DFT results

[DFT (PBEsol)] W₂MoO₉ in Cmmm, under uniaxial strain of +2% in the [010] direction: a-axis lattice constant = 7.377 Å, unit-cell parameter b = 13.05 Å, lattice parameter c = 3.799 Å, theoretical density = 5.517 g/cm3, mean distance to the closest neighbouring atom = 1.906 Å, minimum first-shell distance around O = 1.900 Å
[PBE+U] GdFe12B6 in R-3m: a-axis lattice constant = 9.561 Å, lattice parameter c = 7.429 Å
[r2SCAN meta-GGA] α-Sn in Fd3̄m: a-axis lattice constant = 6.568 Å, theoretical density = 5.566 g/cm3, mean distance to the closest neighbouring atom = 2.844 Å, minimum first-shell distance around Sn = 2.844 Å, longest Sn–neighbour distance in the first coordination sphere = 2.844 Å; vs experiment: a = 6.49 Å (293 K, semiconducting tin), density 5.76 g/cm³ (α, 293 K)
[DFT (PBEsol)] Ga₂AlAs₃ in Imm2, (001) in-plane biaxial strain of +2%: a-axis lattice constant = 4.093 Å, unit-cell parameter b = 12.27 Å, lattice parameter c = 5.553 Å, theoretical density = 4.659 g/cm3, mean distance to the closest neighbouring atom = 2.469 Å, minimum first-shell distance around Al = 2.471 Å
[DFT (PBEsol)] GeSiS₄ in I4̄, (001) in-plane biaxial strain of +1%: a-axis lattice constant = 5.598 Å, lattice parameter c = 8.699 Å, theoretical density = 2.789 g/cm3, mean distance to the closest neighbouring atom = 2.152 Å, minimum first-shell distance around Si = 2.135 Å, longest Si–neighbour distance in the first coordination sphere = 2.135 Å
[DFT (PBEsol)] La₃ScO₆ in R3, (0001) in-plane biaxial strain of +1.6%: a-axis lattice constant = 6.042 Å, lattice parameter c = 16.59 Å, theoretical density = 5.296 g/cm3, mean distance to the closest neighbouring atom = 2.235 Å, minimum first-shell distance around La = 2.335 Å, longest La–neighbour distance in the first coordination sphere = 2.571 Å
[DFT (PBEsol)] Sc₃InN₄ in R3̄m, (0001) in-plane biaxial strain of -1%: a-axis lattice constant = 3.175 Å, lattice parameter c = 31.26 Å, theoretical density = 5.582 g/cm3, mean distance to the closest neighbouring atom = 2.235 Å, minimum first-shell distance around In = 2.294 Å, longest In–neighbour distance in the first coordination sphere = 2.294 Å
[DFT (PBEsol)] LiLaCdP₂ in Pmmm, pressure: 5 GPa: a-axis lattice constant = 3.897 Å, unit-cell parameter b = 4.019 Å, lattice parameter c = 5.750 Å, theoretical density = 5.904 g/cm3, mean distance to the closest neighbouring atom = 2.576 Å, minimum first-shell distance around Cd = 2.647 Å